{"formula": "C at the Σ9 (221)[1-10] symmetric tilt grain boundary in bcc Mo", "case": "interstitial, 3.36 solute atoms per nm²", "xc": "LAK + Landauer transport", "remark": "the same calculation in r2SCAN missed its lab check on pure metals' clean boundaries; may not be converged", "Δγ_GB (specific resistance change from the clean GB) [fΩ m²]": 0.126, "ASR (area-specific resistance) [fΩ m²]": 1.07, "mean electron reflection probability [%]": 55.2, "area-normalised Landauer conductance, G/A [×10¹⁵ S/m²]": 0.5155}
{"formula": "C interstitial at the asymmetric Σ75 (3 -4 0)/(2 -11 10) grain boundary in fcc Cu (misorientation 52.2°)", "case": "site ranked 50 of 70 from the most stable by a learned potential, 1.04 solute atoms per nm²", "xc": "LAK + Landauer transport", "remark": "the same calculation in r2SCAN missed its lab check on pure metals' clean boundaries", "Δγ_GB (specific resistance change from the clean GB) [fΩ m²]": 0.111, "ASR (area-specific resistance) [fΩ m²]": 0.313, "mean electron reflection probability [%]": 26.7, "area-normalised Landauer conductance, G/A [×10¹⁵ S/m²]": 0.8544}